Calculated properties

crystal  system  functional  remark  result
bilayer of MoSSe (S-Mo-Se from the bottom) on WSe2 with its upper layer shifted 5/12 of the cell's long diagonal from AbA AcA stacking  sites lettered from the bottom, anions in capitals, strained to a common lattice, AbA BaB is at 1/3  r²SCAN+rVV10  not checked against measurements  energy measured from that of the AbA BaB registry 9.94 meV per unit cell; spacing of the atomic planes bounding the van der Waals gap 3.230 Å; out-of-plane potential difference (top minus bottom, in vacuum) 623.3 mV
vdW heterobilayer with MoSe2 as the bottom layer and H-WSTe as the top layer (Te-W-S, Te at the interface) in AbA CbC registry  sites lettered from the bottom, anions in capitals, strained to a common lattice  r²SCAN+rVV10  not checked against measurements  energy measured from that of the AbA BaB registry 33.35 meV per unit cell; spacing of the atomic planes bounding the van der Waals gap 3.610 Å; out-of-plane potential difference (top minus bottom, in vacuum) -1306.8 mV; interlayer shear mode of rigid layers 8.4 cm^-1; LB mode frequency (rigid-layer approximation) 24.4 cm^-1; areal density of electrons transferred from the bottom to the top layer -5.19 ×10¹² cm⁻²
bilayer of WSSe (S-W-Se from the bottom) on MoSSe (S-Mo-Se from the bottom) in AbA AcA stacking  sites lettered from the bottom, anions in capitals, strained to a common lattice  optB86b-vdW  not checked against measurements; sensitive to the choice of valence shells  energy measured from that of the AbA BaB registry 68.88 meV per unit cell; spacing of the atomic planes bounding the van der Waals gap 3.688 Å
a bilayer of WSSe (Se-W-S from the bottom) on WSe2 in AbA AcA stacking  sites lettered from the bottom, anions in capitals, strained to a common lattice  optB86b-vdW  not checked against measurements; sensitive to the choice of valence shells  energy measured from that of the AbA BaB registry 71.06 meV per unit cell; spacing of the atomic planes bounding the van der Waals gap 3.770 Å